First-principles data

A V(Pt)^× center in Nb3Mo3PtAl (space group R3) (32-atom supercell) was studied in r2SCAN meta-GGA, where its DOS near EF (about ±0.4 eV) equals 0.946 states/eV per atom.
Within rev-vdW-DF2, the (100) surface of WP2 (space group Cmc21) (4.7 Å film) (remark: doubtful) is found to have a DOS near EF (about ±0.2 eV) of 0.627 states/eV per atom.
The (010) surface of Ca2PbSnO6 (space group P21/c) (8.7 Å film) was studied in AM05, where its CBM depth below vacuum equals 4.94 eV.
Within HSE06 hybrid DFT, a Sb(Bi) center (site 2 of 2) in Sr3BiO6 (space group R-3) (sublattice concentration 1/4) is found to have a DOS near EF (about ±0.4 eV) of 0.712 states/eV per atom.
the (100) Ba3Pt7Ga2 surface (space group C2/m) (13.8 Å thick layer) was studied in r2SCAN meta-GGA, where its vacuum work function equals 3.29 eV.
Sc2ZrN2 (space group R-3m) was studied in PET-OMat-S (machine-learned potential), where its volume equals 14.6 Å³ per atom.
Within HISS, Al substituting for B in RuB2 (space group Pmmn) (1 in 16) is found to have a DOS near EF (about ±0.4 eV) of 0.132 states/eV per atom.
The (10-10) surface of Rh2In2Sn (space group P-3m1) (7.7 Å film) was studied in HSE06 hybrid DFT, where its DOS near EF (about ±0.2 eV) equals 0.399 states/eV per atom.
the (010) CsK2Br3 surface (space group Immm) (13.7 Å thick layer) was studied in r2SCAN+D4, where its surface energy equals 0.12 J/m^2.
Cu5Si (space group P-62m) was studied in GGA-PBEsol, where its volume equals 11.4 Å³ per atom.
Within HSEsol, VTeSe4 (space group C2/m) is found to have a DOS near EF (about ±0.2 eV) of 0.174 states/eV per atom, a spin polarisation of the electronic states near the Fermi level of 76.55 % and a highest spin moment of any atom of 1.748 Bohr magnetons.
A V(Zr)^× center (site 1 of 2) in Zr4AsN2S (space group P-6m2) (32-atom supercell) was studied in r2SCAN meta-GGA, where its average nearest-neighbor outward relaxation at the defect site equals 0.084 Å and its largest host-atom relaxation distance equals 0.108 Å.
Within GGA-PBEsol, K2NaCrH6 (space group Fm-3m) is found to have a highest spin moment of any atom of 2.690 Bohr magnetons.
Within AM05, a Cd(Pd) center in Zr2PdAu3 (space group P4mm) (sublattice concentration 1/4) is found to have a DOS near EF (about ±0.4 eV) of 0.493 states/eV per atom.
The (110) surface of ZrTi2Ru3 (space group P4/mmm) (8.8 Å film) was studied in r2SCAN meta-GGA, where its surface energy equals 2.50 J/m^2.
Within DFT-LDA, K4Pd2H6BrCl (space group Imm2) (remark: doubtful: it includes the strain energy of another functional's geometry) is found to have an E_f of -0.78 eV per atom.
the (010) YWN3 surface (space group Ama2) (21.7 Å thick layer) was studied in r2SCAN+SOC (remark: doubtful: it includes the strain energy of another functional's geometry), where its surface energy equals 1.09 J/m^2.
Within r2SCAN meta-GGA, a F(O) center (next to 2 Ru) in Ba2TaRuO6 (space group Cmmm) (sublattice concentration 1/18) is found to have an energy of substitution of -0.73 eV.
Within r2SCAN meta-GGA, an Y(Sc) center in Sc3Pt3CuGe2 (space group P31m) (sublattice concentration 1/9) is found to have a lattice parameter a of 6.613 Å, a unit cell dimension c of 3.997 Å, a ⟨d⟩ from the doped site to its 11 NNs of 2.981 Å and a per-atom volume change ΔV/V0 of 1.351 %.
Cu2CdSiS4 (space group I-42m) was studied in DFT-LDA, where its lowest optical phonon frequency at Γ (imaginary shown as negative) equals 61.00 1/cm.
Within r2SCAN meta-GGA, a V(K)^× center in K3NbSeTe3 (space group R3m) (32-atom supercell) is found to have an average nearest-neighbor outward relaxation at the defect site of 0.003 Å and a largest host-atom relaxation distance of 0.340 Å.
ordered Hf0.5Zr0.25Ti0.25Se2 (space group C2/m) was studied in HSE06+D3, where its ρ equals 6.096 g/cm³, its average nearest-neighbor distance equals 2.607 Å, its lattice parameter a equals 12.82 Å, its b equals 7.405 Å, its unit cell dimension c equals 7.763 Å and its conventional-cell β equals 123.5 degrees.
In experiments on undoped BaSnO3 (cubic perovskite, Pm-3m), the band gap is 2.99 eV (single crystal, 297 K, indirect, optical transmission). Within HSE06 hybrid DFT, Ti substituting for Ba in cubic BaSnO3 (space group Pm-3m) (1 in 7) (remark: doubtful: the moment doesn't fit the electron count, so bands are partly filled on this k-mesh) is found to have a theoretical max. energy gap near EF of 2.240 eV, a theoretical HOMO-LUMO energy gap ΔEHL of 0.000 eV, a net spin magnetization integrated over the cell of 1.749 Bohr magnetons and a highest spin moment of any atom of 1.344 Bohr magnetons.
A neutral Na interstitial in CsNaTlBi (space group R3m) (32-atom cell, from the pure elements) was studied in HSE06 hybrid DFT (remark: doubtful: it includes the strain energy of another functional's geometry), where its formation enthalpy equals 0.52 eV.